First-principles data

## MgNbFeCo [P4/nmm], 1 + 1 superlattice
r2SCAN results
compression modulus: 179 GPa

## Ag2AlO4Sc [P2/m], m/n superlattice, m = 1, n = 1
PBEsol results
orientationally averaged electronic relative permittivity ε_r,∞: 6.185
n_avg (long-wavelength limit, mean over directions): 2.487

## Al3AsGa3N3P2 [Pm], m/n superlattice, m = 1, n = 1
MS-PBEl results
remark: doubtful: it includes the strain energy of another functional's geometry
ΔE_f: -0.46 eV per atom

## SSeTa [R3m], m/n superlattice, m = 1, n = 1
LDA results
volume: 19.7 Å^3/atom

## At2Cd [I-42d]
r2SCAN+SOC results
volume: 46.6 Å^3/atom

## BaSSeSr2Te [P1], m/n superlattice, m = 2, n = 2
r2SCAN results
hole eff. mass (directional harmonic avg.): 0.537 m0

## Cd4CoCu3 [P4/mmm]
PET-OMat-S (machine-learned potential) results
volume: 16.1 Å^3/atom

## SrSiO3 [Pm-3m]
HSE06 results
median optical excitation energy: 13.70 eV

## CrSCl (chromium thiochloride), freestanding sheet, 2L, parallel orientation, Cl eclipsing Cl
LDA (VWN) results
net spin moment: 1.00 Bohr magnetons per atom

## ordered Mg0.5Cd0.5At2 [I-4], m/n superlattice, m = 1, n = 1
r2SCAN results
m_e*: 0.25 m0

## GePt2Y [P6_3/mmc]
PBEsol results
DOS near E_F (about ±0.4 eV): 0.414 states/eV per atom

## AgSiY [P6_3/mmc]
r2SCAN+SOC results
DOS near E_F (about ±0.4 eV): 0.357 states/eV per atom

## FeRu2Sc3 [P4/mmm]
AM05 results
remark: doubtful: it includes the strain energy of another functional's geometry
ΔE_f: -0.31 eV per atom

## Ir2Sb2ScTa [Pmn2_1]
PET-MAD-S 1.6 (machine-learned potential) results
polycrystalline shear modulus in the Voigt-Reuss-Hill approximation: 62.47 GPa
Young's modulus (Voigt–Reuss–Hill average): 162.9 GPa
highest phonon frequency at q = 0 for the cell used in the calculation: 249.6 cm⁻¹
Poisson's ratio from the Hill-averaged bulk and shear moduli: 0.304
longitudinal sound velocity v_l (polycrystalline): 4.375 km s⁻¹
polycrystalline shear wave velocity: 2.322 km s⁻¹

## Ca2Ga4GeSn [Cmmm]
PBEsol results
computed band gap: 0.00 eV

## RhSr2 [Fm-3m]
MS-B86bl results
DOS near E_F (about ±0.4 eV): 0.708 states/eV per atom

## Gd2MoO2 [I4/mmm]
PBEsol results
ΔE_f: -1.59 eV per atom

## TiMoCu [P4/nmm]
EAM (force field) results
volume: 15.2 Å^3/atom

## SiGeS4 [Pc], 2 + 2 superlattice
HSE06 results
remark: doubtful
hole eff. mass (directional harmonic avg.): 0.762 m0

## Au2Li2Ni [Pmmn], m/n superlattice, m = 2, n = 2
PBEsol results
remark: doubtful: the average over energy may be far from the value at the Fermi level itself, and can even change the other way
DOS near E_F (about ±0.4 eV): 0.640 states/eV per atom

## Sr4BiSbBr2 [P2/m], 1 + 1 superlattice
PET-OMat-S (machine-learned potential) results
polycrystalline shear modulus in the Voigt-Reuss-Hill approximation: 11.41 GPa
Young's modulus (Voigt–Reuss–Hill average): 28.93 GPa
Poisson's ratio from the Hill-averaged bulk and shear moduli: 0.267
longitudinal sound velocity v_l (polycrystalline): 2.811 km s⁻¹
polycrystalline shear wave velocity: 1.584 km s⁻¹
θ_D from elastic constants: 155.5 K

## cubic antiperovskite OSiSr3 [Pm-3m]
MACE-MPA-0 (machine-learned potential) results
polycrystalline shear modulus in the Voigt-Reuss-Hill approximation: 35.58 GPa
Young's modulus (Voigt–Reuss–Hill average): 84.51 GPa
single-crystal elastic constant C11: 90.25 GPa
single-crystal elastic constant C12: 22.48 GPa
single-crystal elastic constant C44: 36.76 GPa
highest phonon frequency at q = 0 for the cell used in the calculation: 249.7 cm⁻¹

## B19 AuTi [Pmma]
AM05 results
remark: doubtful: the result may owe much to the strain of another method's geometry
net spin moment: 0.26 Bohr magnetons per atom

## BSe (boron monoselenide), freestanding sheet
LDA results
ionization potential (IP): 5.79 eV

## FeCl2 (iron(II) chloride), freestanding sheet
LDA results
DOS near E_F (about ±0.2 eV): 0.863 states/eV per atom
electron spin polarization in an energy window around E_F: -100 %
maximum local spin moment: 3.390 μ_B

## Ta3Ti3Ge2 [R32], 1 + 1 superlattice
PBEsol+DMFT results
largest persistent d-electron local moment in the paramagnet: 0.257 μ_B
maximum equal-time d-shell moment: 1.624 μ_B
m*/m_band: 1.143

## Ag4Au2InSn [P3m1], m/n superlattice, m = 2, n = 2
PET-OMAD-S (machine-learned potential) results
volume: 18.5 Å^3/atom

## Ba2CuO3 [Immm]
r2SCAN results
ΔE_f: -2.18 eV per atom

## Si4TaTi [F222], m/n superlattice, m = 1, n = 1
HSE06 results
DOS near E_F (about ±0.4 eV): 0.217 states/eV per atom

## cubic Laves phase Co2Nb
OFR2 results
remark: doubtful: it includes the strain energy of another functional's geometry
ΔE_f: -0.16 eV per atom
experimental value: formation enthalpy -13.7 kcal/mol, or -0.198 eV/atom (298 K)

## NiPtTi6 [Pm-3], m/n superlattice, m = 1, n = 1
EAM (force field) results
θ_D from elastic constants: 277.5 K

## Co4CuNb [F-43m]
r2SCAN results
remark: doubtful: two programs disagree under PBEsol
extinction coefficient at 589 nm: 3.772
extinction coefficient at 193 nm: 2.170